Calculated properties

## β-Si3N4(0001) with 6.0 NH2 and 6.0 NH per nm² after 4.0 NH2 per nm² were exchanged for F, one impact of a neutral 50 eV Ar atom, incident along the normal, aimed at a point 0.1 Å from the highest Si atom, on a line that passes 0.54 Å from H 0.8 Å above the top and 0.95 Å from N at the top, slab at 0 K, depths below the host's highest atom, negative above it
r2SCAN molecular dynamics results
remark: one trajectory, not a mean
distance from the projectile to its nearest atom (at 0.8 fs): 2.97 Å
distance from the projectile to its nearest atom (at 5 fs): 2.34 Å
distance from the projectile to its nearest atom (at 9.2 fs): 1.74 Å
distance from the projectile to its nearest atom (at 13.4 fs): 1.35 Å
distance from the projectile to its nearest atom (at 18 fs): 1.74 Å
distance from the projectile to its nearest atom (at 23.3 fs): 1.88 Å